Compound & Space group & System & Functional & Result \\
\hline
SiHFBr(CH3) system & - & - & VASP (PBE-MBD) & crystal lattice energy 41.8 kJ/mol; molar volume 70.4 cm³/mol \\
tetragonal ScMnCoSi2 & #119 & - & r2SCAN meta-GGA & volumetric mass density 5.01 g/cm3; decomposition energy ΔEd (compound minus competing phases) 26 meV per atom; E_coh per atom 4.89 eV/atom; DOS at the Fermi level 0.40 per eV per atom \\
LaAuBi & P63/mmc & - & GGA-PBE & volumetric mass density 10.64 g/cm3; decomposition energy ΔEd (compound minus competing phases) 147 meV per atom; E_coh per atom 3.98 eV/atom; DOS at the Fermi level 0.88 per eV per atom \\
monoclinic YPt2Si2 & #12 & - & GGA-PBEsol & volume 17.0 Å3/atom \\
MoS2, doped with 10^18.7 cm⁻³ Nb, grown at 650 °C with anion share 0.75 & - & - & our DFT code (r²SCAN) & common logarithm of the number of holes per cubic centimeter 18.19; log10 dopant solubility [cm^-3] 20.52; solute supersaturation Δμ -0.778 eV \\
trigonal Cd2OCl2 & #164 & - & evGW0 & calculated Eg 2.94 eV \\
rhombohedral RbKSi2H6 & #166 & - & HSE06 hybrid DFT & calculated min. direct gap 3.60 eV \\
ThScSb & I4/mmm & - & r²SCAN+rVV10 & net magnetic moment μ 0.00 μ_B/atom \\
germanium (111) surface at +1.2% applied strain with CH3 grafted on two-thirds of the sites and SH on the rest & - & - & our DFT code (LDA) & E_graft 0.0940 eV per site; E_vac − E_VBM 4.35 eV \\
Au on Pd(100), at 273 K and 0.0014 ML/s & - & - & VASP (PBE) & activation energy for terrace diffusion 0.601 eV; energy barrier for descending a step 0.497 eV; log₁₀ of the nucleation density in islands/cm² 12.72; seed-layer fraction not covered at 1 monolayers 3.16 %; fraction of atoms intermixed into the seed by exchange 0.0 % \\
tetragonal ReRh2Ir & #99 & - & r2SCAN meta-GGA & ΔHf -0.10 eV/atom \\
CoPt4CuAl2 & Amm2 & interstitial H & r2SCAN meta-GGA & H binding energy (one added atom) -0.85 eV; lattice volume expansion due to a single hydrogen interstitial 2.9 Å3; change in total magnetization of the cell upon insertion of one H atom -0.23 μ_B \\
hexagonal BaCa4Te5 & #194 & - & r²SCAN+rVV10 & volume 34.1 Å3/atom \\
trigonal Li4Sc5Po6Te4 & #164 & - & r²SCAN+rVV10 & volume 27.5 Å3/atom \\
monoclinic PbP2O7 & #4 & (001) facet & r²SCAN+rVV10 & depth of the valence band maximum below the vacuum level in semilocal DFT 10.23 eV; E_vac − E_CBM (semilocal DFT) 7.56 eV \\
Ca2ZnGe2O7 & P-421m & - & r2SCAN meta-GGA & ΔHf -2.36 eV/atom \\